DFT results

ScIrPtSn (F-43m) was studied in r2SCAN meta-GGA, where its wavelength at the reflectance minimum equals 450 nm and its R at the reflectance dip equals 37 %.

orthorhombic Ca5MgGa6 (Immm) was studied in r2SCAN meta-GGA, where its wavelength at the reflectance minimum equals 490 nm and its R at the reflectance dip equals 54 %.

Within r2SCAN meta-GGA, Ca2MgScS4 (P2/m) is found to have a wavelength at the reflectance minimum of 600 nm and a R at the reflectance dip of 8 %.

Within r2SCAN meta-GGA, Rb2KZnF6 (I4/m) is found to have a wavelength at the reflectance minimum of 740 nm and a R at the reflectance dip of 1 %.

Within r2SCAN meta-GGA, tetragonal SrPdSnGe2 (I4mm) is found to have a wavelength at the reflectance minimum of 600 nm and a R at the reflectance dip of 50 %.

rhombohedral Sc4PtCu3 (R-3m) was studied in r2SCAN meta-GGA, where its wavelength at the reflectance minimum equals 430 nm and its R at the reflectance dip equals 26 %.

Within r2SCAN meta-GGA, Ti5Au2C3 (R-3m) is found to have a wavelength at the reflectance minimum of 650 nm and a R at the reflectance dip of 46 %.

cubic Y4GeAs3 (Pm-3m) was studied in r2SCAN meta-GGA, where its wavelength at the reflectance minimum equals 490 nm and its R at the reflectance dip equals 30 %.

Within r2SCAN meta-GGA, tetragonal TaNb5Sb2 (P-4m2) is found to have a wavelength at the reflectance minimum of 620 nm and a R at the reflectance dip of 55 %.

hexagonal Y5Si3 (P6_3/mcm) was studied in r2SCAN meta-GGA, where its wavelength at the reflectance minimum equals 550 nm and its R at the reflectance dip equals 44 %.

Tb3SiBr3 (I4132) was studied in r²SCAN+rVV10, where its wavelength at the reflectance minimum equals 410 nm and its R at the reflectance dip equals 17 %.

Within r2SCAN meta-GGA, tetragonal Sr2PdPt4Si3 (P-4m2) is found to have a wavelength at the reflectance minimum of 480 nm and a R at the reflectance dip of 46 %.

Within r²SCAN+rVV10, tetragonal LaZnBi2 (P4/nmm) is found to have a wavelength at the reflectance minimum of 440 nm and a R at the reflectance dip of 55 %.

hexagonal Mg3Ru2ZnSn3 (P-62m) was studied in r2SCAN meta-GGA, where its wavelength at the reflectance minimum equals 520 nm and its R at the reflectance dip equals 47 %.

Within r2SCAN meta-GGA, BaIn4Sn3 (P4/mmm) is found to have a wavelength at the reflectance minimum of 630 nm and a R at the reflectance dip of 61 %.

tetragonal Zr8Zn (I4/mmm) was studied in r2SCAN meta-GGA, where its wavelength at the reflectance minimum equals 520 nm and its R at the reflectance dip equals 52 %.

orthorhombic AgSe2 (Pnnm) was studied in r2SCAN meta-GGA, where its wavelength at the reflectance minimum equals 610 nm and its R at the reflectance dip equals 15 %.

ZrRh3Ga2 (P-3m1) was studied in r2SCAN meta-GGA, where its wavelength at the reflectance minimum equals 490 nm and its R at the reflectance dip equals 41 %.

B20 manganese silicide was studied in r2SCAN meta-GGA, where its wavelength at the reflectance minimum equals 660 nm and its R at the reflectance dip equals 45 %.

cubic HfTcCoSn (F-43m) was studied in r2SCAN meta-GGA, where its wavelength at the reflectance minimum equals 420 nm and its R at the reflectance dip equals 39 %.

tetragonal BaZnIn3 (I4mm) was studied in r2SCAN meta-GGA, where its wavelength at the reflectance minimum equals 560 nm and its R at the reflectance dip equals 56 %.

cubic LuNi2O4 (Fd-3m) was studied in r²SCAN+U, where its wavelength at the reflectance minimum equals 490 nm and its R at the reflectance dip equals 4 %.

Within r2SCAN meta-GGA, tetragonal FeCu4ZnAl2 (P4/mmm) is found to have a wavelength at the reflectance minimum of 590 nm and a R at the reflectance dip of 48 %.

rhombohedral Zr4C2Bi (R-3m) was studied in r2SCAN meta-GGA, where its wavelength at the reflectance minimum equals 480 nm and its R at the reflectance dip equals 36 %.